Simulation summary

| crystal | space group | system | method | remark | result |
|---|---|---|---|---|---|
| substrate-free Hf$_{0.5}$Zr$_{0.5}$O$_2$ film with a thickness of 8 cation layers, cut parallel to the (011) plane of the polar Pca21 crystal | - | P ∥ c, alternating Hf/Zr planes, 3 O_ads (peroxo) per face per 37 Å² | r²SCAN+rVV10 | not checked against measurements | mean bond length of peroxide O bound to 3 cations (at the polarization's positive face) 2.22 Å; mean Bader charge of peroxide O bound to 3 cations (at the polarization's positive face) -0.78 e |
| α-cristobalite SiO2(101) with 4.9 single silanols per nm² | - | band of the skeletal bend at CH bonded to two C and Hf (mixed with the bend of CH bonded to two C and Hf; skeletal bend at Hf bonded to five C and three O; the higher in wavenumber of 2 such; 2 modes per cell) at the reacting site before the step O-Hf(C5H5)(OH)2* + H2O → O-Hf(OH)3* + CpH (earlier: HfCp(NMe2)3 binds at O-H and loses NMe2 as HNMe2, then H2O replaces the grafted group's NMe2 with OH, releasing HNMe2 (twice)), 1.6 nm² cell | r²SCAN+rVV10 | - | assigned motion's contribution to the vibrational band 51 % |
| hydrogen-covered silicon (001)-2×1 surface with its in-plane lattice parameter changed by −1.5% | - | neutral Bi atom on Si's site, surface cell area 2.29 nm² | HSE06-D3(BJ)//r²SCAN+rVV10 | r2SCAN+rVV10 missed its lab check; its electronic state is in doubt | ΔE(9→2), negative when favorable -0.15 eV; energy change on moving the atom from the ninth to the third layer, between dimer rows -0.09 eV; segregation energy from the ninth to the third atomic layer (under a dimer row), negative if favourable 0.14 eV; E(layer 4, between dimer rows) − E(layer 9) -0.13 eV; segregation energy from the ninth to the fourth atomic layer (under a dimer row), negative if favourable 0.20 eV; segregation energy to the 6th atomic layer from the 9th (negative = energetically favored) 0.01 eV |
| gaseous MoCl3(thf)2 | - | name: trichlorobis(tetrahydrofuran)molybdenum | ωB97M-V//ωB97X-D3(BJ) | not checked against measurements | adiabatic electron affinity (EA_a) 1.51 eV |
| abstraction reaction Al(CH$_3$)$_2$Cl + O → Al(CH$_2$)(CH$_3$)Cl + OH in the gas phase | - | - | PW6B95-D3(BJ)//ωB97X-D3(BJ) | the same calculation in ωB97M-V missed its lab check on activation energies; the saddle lies below the separated products | ΔH‡ (298 K, triplet path, vs. separated reactants) -108.4 kJ mol⁻¹ |
| Ru(0001) with no preadsorbed species | - | band of the antisymmetric W-F stretch of F bonded to Ru and W (one mode per cell) at the reacting site before the step WF4* → WF3* + F* (earlier: WF6 dissociates at its bond to F, then the fragment gives F to the face), 1.0 nm² supercell | DFT (PBEsol) | - | avg. bond length (stretching bonds) 1.945 Å |
| GaN | - | complex of a substitutional beryllium impurity at the gallium site and a substitutional indium impurity at the gallium site (Be$_{\mathrm{Ga}}$–In$_{\mathrm{Ga}}$), charge 0, spin 1/2, about C1 symmetry, nucleus: Ga with 4 N at 1.93 to 1.96 Å, 1.94 Å from the atom with the most spin | HSE06 hybrid DFT | the isotropic part lacks core polarization | ⁶⁹Ga A-tensor eigenvalue of least magnitude -95.2 MHz; gallium-69 hyperfine parameter along the principal axis of second-strongest coupling -95.3 MHz; ⁶⁹Ga principal hyperfine coupling constant (largest in magnitude) -97.1 MHz |
| amorphous Ga-Zn oxide (Ga:Zn = 2:1) | - | random atom, defect-free | HSE06 ΔSCF on r²SCAN geometries | not checked against measurements; a learned potential made the glass | ΔE$_B$(Ga 2p) relative to the Ga average in the defect-free film (mean of 16 sites) -0.05 eV; XPS binding-energy shift of Ga 2p from the gallium average in the defect-free film (lowest value among 16 sites) -0.50 eV; Ga 2p core-level shift (CLS) from the mean Ga 2p BE of the defect-free film, maximum across 16 sites 0.30 eV; site-to-site variation (1σ) in the Ga 2p core-level shift across 16 sites 0.23 eV; ΔE$_B$(O 1s) relative to the O average in the defect-free film (mean of 64 sites) 0.04 eV; XPS binding-energy shift of O 1s from the oxygen average in the defect-free film (lowest value among 64 sites) -1.14 eV |
| zircon-type ZrSiO$_4$ | - | complex of a substitutional nitrogen impurity at the oxygen site and a substitutional nitrogen impurity at the oxygen site (N$_{\mathrm{O}}$–N$_{\mathrm{O}}$), charge +1, spin 1/2, about C1 symmetry, nucleus: Zr with 7 O at 2.10 to 2.29 Å and 1 N at 2.43 Å, 3.3 Å from the atom with the most spin | DD-PBE0 on HSE06 geometries | a lower, rearranged state exists; the isotropic part is numerically unsure by about 3 MHz; the isotropic part lacks core polarization | ⁹¹Zr Fermi contact term A$_{iso}$ -27.4 MHz |
| tetragonal (P42/nmc) ZrO2 with Y on 12.5% of the cation sites and compensating vacancies on 3.12% of the O sites | - | clamped to the polar phase's (001) plane at 0% biaxial strain, in its own lowest orientation, one quasi-random Zr28Y4O62 cell | r²SCAN+rVV10 | not checked against measurements; the tetragonal cell is distorted, and is tetragonal only on average | direction-averaged optical permittivity 4.91 |
| gaseous TiCl(NH3) | - | name: amminechlorotitanium | binary-encounter-Bethe (BEB) theory on G0W0 levels//ωB97X-D3(BJ) | not checked against measurements; a ground state's spin is unsure | peak value of the total electron ionisation cross-section Q$_{ion}$ 13.0 Å²; energy of the electron-impact ionisation cross-section maximum 64 eV |
| gaseous NbS | - | name: niobium monosulfide | G0W0@ωB97X-D3(BJ)//ωB97X-D3(BJ) | not checked against measurements | BE of occupied level 1 (levels counted from the highest, degeneracies grouped) 7.4 eV; BE of occupied level 2 (levels counted from the highest, degeneracies grouped) 7.5 eV; BE of occupied level 3 (levels counted from the highest, degeneracies grouped) 9.5 eV; BE of occupied level 4 (levels counted from the highest, degeneracies grouped) 10.0 eV; BE of occupied level 5 (levels counted from the highest, degeneracies grouped) 10.3 eV; BE of occupied level 6 (levels counted from the highest, degeneracies grouped) 19.3 eV |
| amorphous Ga-Zn oxide (Ga:Zn = 5:1) | - | Ga atom (with a share of the trapped electrons; neighbours O at 1.92, 1.92, 2.11 and 2.27 Å; nearest metal Ga at 2.43 Å; 1.69 Å from the defect) at an O vacancy holding one H (charge -1; as H on metal; the missing O was bonded to 3 Ga and 1 Zn; nearest metals Ga at 1.6 Å, Ga at 1.7 Å, Ga at 2.3 Å, Zn at 2.6 Å and Ga at 3.4 Å) | HSE06 on r²SCAN geometries | such values missed their lab check; a learned potential made the glass; metals trap two of the electrons | ⁷¹Ga NMR quadrupolar coupling parameter C_Q -28.4 MHz; electric-field-gradient (EFG) asymmetry η 0.83 |
| bare Ta(110) | - | surface Ta atom (bonded to H and 10 Ta; 0.1 Å above the adsorbate-free surface's top heavy atom) beside reacted AlMe2Cl (split into C2H5Al (on Ta), H (on Ta) and Cl (on Ta)), coverage 0.81 per nm² | r²SCAN+rVV10 | other products may be lower | tantalum–hydrogen bond length 2.05 Å; minimum bond distance r$_{min}$(Ta–Ta) 2.76 Å; maximum Ta–Ta bond length 3.35 Å |
| otherwise H-covered Si(001)-2×1, with its top layer of Ge | - | reaction B(C2H5)2* → BH(C2H5)* + C2H4(g) (β-hydride elimination; the group's β H atom goes to the B atom that bore the alkyl) at the two atoms of one dimer (Ge-B(C2H5)2 and Ge-H), 2.36 nm² surface cell | r²SCAN+rVV10 | its k-points omit Γ, so the gap may be too wide | calculated HOMO–LUMO gap of the thin slab before reaction (including surface states) 2.01 eV; calculated energy gap of the reacted thin slab including surface states once any gaseous product has left 2.01 eV |
| 4H-SiC | P63mc | Cl on C's site next to vanadium (V, which isn't a vacancy) on Si's site, 4H polytype, charge 0, spin 1, on the quasi-cubic site of C and the quasi-cubic site of Si, about Cs symmetry, nucleus: Si with 4 C at 1.84 to 1.93 Å, 2.7 Å from the atom with the most spin, mean of 2 alike | PBEsol on HSE06 geometries | the isotropic part lacks core polarization | ²⁹Si isotropic hyperfine coupling constant -21.2 MHz; ²⁹Si anisotropic hyperfine parameter b (with A∥ = a + 2b) -0.77 MHz |